Sn₆SbAs₇ (space group No. 148)
functional: DFT (LDA)
spin-fluctuation contribution μs to the electron-electron repulsion: 0.04

HfRuP (space group No. 189)
functional: DFT (LDA)
spin-fluctuation contribution μs to the electron-electron repulsion: 0.14